When In8Pb2AsP3 [Pm] is calculated with LDA, the atomic volume is 23.7 Å3/atom.

We ran PET-OMat-S (machine-learned potential) on CrBO4 [I-4] and found that its lowest ω_opt(Γ) (< 0 if imaginary) is 182.7 1/cm.

We ran HISS on O10 P2 Sr2 U1 [C2/m, No. 12] and found that its atomic volume is 14.1 Å3/atom.

We ran PBEsol on Co5 Ni7 [Cmmm, No. 65] and found that its atomic volume is 10.4 Å3/atom.

When rhombohedral S [R-3] (-0.75% biaxial strain in the (11-20) plane) is calculated with DD-r2SCANH, the computed E_gap is 4.04 eV. When unstrained S (native sulfur, Fddd) is measured, the band gap is 2.6 eV (approximate).

We ran PBEsol on Mn3 Ta1 Zr2 [P4/mmm, No. 123] (+0.8% uniaxial strain along [001]) and found that its mean transverse normal strain is -0.196 %.

When NiSn4 [P3121] is calculated with PBEsol, the C33 is 119.4 GPa, the C44 is 28.55 GPa, the ν (Hill average) is 0.339, the longitudinal wave velocity of the polycrystalline aggregate is 3.660 km s⁻¹, the aggregate shear-wave velocity VS is 1.807 km s⁻¹ and the Debye temperature from elastic constants is 214.6 K.

When As2 In5 N3 [R3m, No. 160] is calculated with MACE-MPA-0 (machine-learned potential), the C44 is 20.22 GPa, the ν (Hill average) is 0.346, the empirical Vickers hardness estimate is 3.870 GPa, the longitudinal wave velocity of the polycrystalline aggregate is 4.236 km s⁻¹, the aggregate shear-wave velocity VS is 2.054 km s⁻¹ and the Debye temperature from elastic constants is 249.3 K.